Calculated properties

* low-density a-InGaZnO4 (ρ = 5.24 g/cm³), O atom (bonded to 3 In and 1 Zn; 2.54 Å from the defect) at an O vacancy (charge 0; the missing O was bonded to 2 In and 2 Zn; nearest metals In at 1.7 Å, Zn at 1.9 Å, In at 2.1 Å, Zn at 2.1 Å and Ga at 3.4 Å): r2SCAN (remark: not checked against measurements; a learned potential made the glass; with the core hole its sign may differ) initial-state O 1s binding-energy shift (relative to its element's mean in the defect-free film) 0.23 eV, initial-state O 1s binding-energy shift (relative to the same atom without the defect) 0.39 eV